Simulation summary

Si-site W at the (131) twin boundary in the C54 phase of TiSi2, Γ = 1/0.73 atoms/nm², orthorhombic axes labelled so that a < b < c by RPBE (remark: not checked against measurements) -> free-surface minus interface segregation energy per solute atom (Rice-Wang, negative = embrittling), with the solute at its as-cleaved surface site 0.27 eV
the reactant complex of the gas-phase abstraction Sc(Me-amd)3 + H → Sc(CH3NC(CH3)NCH2)(Me-amd)2 + H2, doublet; Me-amd: N,N'-dimethylacetamidinate by ωB97X-D3(BJ) -> S_rel (298 K, 1 bar, separated reactants as zero) -68.0 J/(mol K), net Hirshfeld charge on the first reactant moiety -0.02 e, summed atomic spin populations Σρ_spin of the reactant 1 fragment 0.15
OH-saturated 4H-SiC(0001), each outermost Si carrying one OH, ordered monolayer of the silanetriol C11H24O3Si (O-H* + R-Si(OH)3 → O-Si(OH)2R* + H2O, R = undec-10-enyl), coverage 3.49 molecules nm⁻², 2 per surface cell by r2SCAN+rVV10 on rev-vdW-DF2 geometries (remark: not checked against measurements; on the hexagonally stacked one of this polytype's two terraces; the silanes aren't cross-linked) -> energy change per molecule on reaction of the gas with the uncoated surface (negative if energy is released) -1.19 eV
diamond cubic silicon [#227], (Se_Si + Zn_Si) complex, charge +1, spin 1/2, about Cs symmetry, nucleus: Si with 4 Si at 2.35 to 2.36 Å, 3.8 Å from the atom with the most spin, mean of 2 alike, the lower in isotropic coupling's size of 2 such by DD-PBE0 on HSE06 geometries (remark: probably depends on the cell's size; the isotropic part lacks core polarization) -> ²⁹Si Fermi contact term -2.90 MHz, anisotropic ²⁹Si hyperfine constant b (A∥ = a + 2b) -2.22 MHz
hydroxylated hexagonal La2O3(0001) surface at a coverage of 10.0 OH nm⁻², surface O atom (bonded to O and 3 La; 2.7 Å below the adsorbate-free surface's top heavy atom) beside reacted XeF2 (split into Xe (with no bond to the surface) and 2 × F (on La)), coverage = 0.83/nm2 by r2SCAN+rVV10 (remark: one of several forms of this termination; the surface is metastable, as it has a lower form; other products may be lower) -> bonded O–O distance 1.46 Å, O-La bond length (min) 2.41 Å, maximum O–La bond length 2.56 Å
h-boron nitride [#194], (Al_B + N_B) complex, at the measured lattice, charge -1, spin 1/2, about C1 symmetry, nucleus: Al with 3 N at 1.80 Å, part of the defect, 2.41 Å from the atom with the most spin by PBEsol on HSE06 geometries (remark: this charge is never the stable one; a lower, rearranged state exists) -> ²⁷Al C_Q 6.62 MHz, net unpaired spin inside the atomic Voronoi polyhedron 0.232 electrons
CuAu-I ordered InGaAs2 [P-4m2], C on As's site next to C on As's site, an ordered alloy, in its lowest form at each charge by r2SCAN (remark: the pair may not be bound; not checked against measurements) -> V_rel (q = -2, E_F = VBM) -57.5 Å³, relaxation volume for q = -2, E_F at the CBM -88.2 Å³, slope of defect formation energy vs. (001) biaxial tensile strain, charge state -2, Fermi level at VBM 310 meV/%, min. dE_f/dε over orientations (uniaxial stress ∥ [100], tetragonal cell, tensile ε > 0, q = -2, E_F = E_VBM) 141 meV/%, maximum strain derivative of the defect formation energy over orientations, uniaxial tension along [100] of the tetragonal cell, charge state -2, Fermi level at the VBM 164 meV/%
MeCp–SiH bond breaking, cyclo[C(CH3)(SiH)CHCHCHCH]* → (MeCp)* + SiH*, on Si-terminated HfSi (210) (lattice parameters b < c < a) by r2SCAN+rVV10//rev-vdW-DF2 (remark: the same calculation in rev-vdW-DF2 missed its lab check) -> transition-state energy relative to the adsorbed reactant 0.65 eV
IrAl [#221], neutral V_Al defect by optB86b-vdW on r2SCAN geometries (remark: not checked against measurements) -> E_f (bulk Al reference) 1.32 eV
rs-Zn0.67Mg0.33O with 2.08% Ce and 2.08% charge-compensating vacancies on the cation sites, cell and ions relaxed to zero stress, single Zn30Mg16CeO48 SQS cell by HSE06 on r2SCAN+rVV10 geometries (remark: the same calculation in r2SCAN+rVV10 missed its lab check) -> energy relative to the wurtzite-type (B4) structure 89.1 meV per formula unit
HfAu3 [Pmmn], with the a axis shorter than b by r2SCAN+SOC + Boltzmann transport (remark: the same calculation in r2SCAN missed its lab check) -> a-axis phonon-limited resistivity at 295 K 24.2 uOhm cm, phonon-limited electrical resistivity along b at 295 K 16.9 uOhm cm, phonon-limited electrical resistivity along c at 295 K 38.8 uOhm cm, orientationally averaged phonon-limited resistivity at 295 K 23.8 uOhm cm
EtOH adsorbed on GaN(0001), with three Cl for every four top Ga atoms, molecularly adsorbed at 0.95 per nm² by r2SCAN+rVV10 (remark: the slab has an unscreened polarization field; a bond of the surface opens) -> adsorption-induced deformation energy of the surface 1.44 eV, energy cost of distorting the adsorbate from its free geometry to its adsorbed geometry 0.11 eV, interaction energy of the deformed adsorbate and surface -2.37 eV, non-local van der Waals contribution to the adsorption energy -0.28 eV